bare Cu(111), reaction [C6H6N]* + SiH2I2 → I* + [C6H6N]SiH2I at a full inhibitor layer of aniline (bound by aniline → C6H6N* + ½ H2; 5.4 per nm²), 1.48 nm² cell, gas at 10 Pa by transition-state theory on optB88-vdW//r2SCAN+rVV10 (remark: not checked against measurements; a lower path may exist; from a constrained structure, not a true saddle; the final products' energy is unknown; with estimated vibrations) → log10 of the net rate per site in s⁻¹, ignoring competing reactions (250 °C) -42.6, log10 of the net rate per site in s⁻¹, ignoring competing reactions (400 °C) -32.9, log10 of the net rate per site in s⁻¹, ignoring competing reactions (550 °C) -26.6